Calculated properties

Sn5Ge10Si (P3m1) by PBEsol => calculated gap between filled and empty levels 0.000 eV
InGa7P5As3 (Cm, monoclinic), neutral vacancy on the P sublattice (site 5 of 5), 32-atom host supercell by MS-B86bl => calculated gap between filled and empty levels 0.000 eV
CaAuP (P6_3/mmc, hexagonal), substitutional As impurity at the P site, on 1 of 8 sublattice sites by TM => calculated gap between filled and empty levels 0.000 eV
Ge9Si5 (Cm, monoclinic), substitutional Al impurity at the Ge site (site 2 of 9), on 1 of 27 sublattice sites by PBEsol => calculated gap between filled and empty levels 0.000 eV
Ca3Bi2Sb (P63/mcm) by LDA => calculated gap between filled and empty levels 0.000 eV
CsRbK2Cl4 (P2/m, monoclinic), neutral native Cl interstitial, 32-atom host supercell by DD-RSH-CAM => calculated gap between filled and empty levels 4.719 eV, net spin moment of the cell 1 μB, largest spin moment on one atom 0.605 μB
Cu2ZnGeTe4 (I-4, tetragonal), substitutional Hf impurity at the Cu site (site 2 of 2), on 1 of 8 sublattice sites by HSE06 => calculated gap between filled and empty levels 0.000 eV
In5Ga3Se5S3 (Cm, monoclinic), substitutional Cd impurity at the In site (site 3 of 5), 10% Cd doping by HSEsol => calculated gap between filled and empty levels 0.000 eV
triclinic La2W2O9, substitutional Eu impurity at the La site (site 1 of 2), on 1 of 4 sublattice sites by HSEsol => calculated gap between filled and empty levels 2.295 eV, net spin moment of the cell 6 μB, largest spin moment on one atom 5.947 μB
BaCdOSe (P6_3mc, hexagonal), neutral native Cd interstitial, 32-atom host supercell by RS-DDH => calculated gap between filled and empty levels 1.469 eV
In8BiAs9 (P1, triclinic), near pair by HSE06 => calculated gap between filled and empty levels 0.000 eV
Pd2AgS3 (P-3m1, trigonal) by LDA => calculated gap between filled and empty levels 0.000 eV
ordered Hg0.6Zn0.4Te (Cm, monoclinic), substitutional vanadium impurity at the Zn site, on 1 of 6 sublattice sites by r2SCAN+D3(BJ)-ATM (remark: doubtful: the moment doesn't fit the electron count, so bands are partly filled on this k-mesh) => calculated gap between filled and empty levels 0.000 eV
FeSeO4 (Pmn21), N substituting for O (site 1 of 3), 3.12% N by HSE06 (remark: not the ground state) => calculated gap between filled and empty levels 1.408 eV, net spin moment of the cell 33 μB, largest spin moment on one atom 4.106 μB
ordered Ge0.75Si0.25 (Pm, monoclinic), neutral vacancy on the Ge sublattice (site 3 of 12), 64-atom host supercell by r2SCAN => calculated gap between filled and empty levels 0.000 eV
Cs2ZrSe3 (Cmcm, orthorhombic), substitutional Nb impurity at the Zr site, on 1 of 4 sublattice sites by TM => calculated gap between filled and empty levels 0.388 eV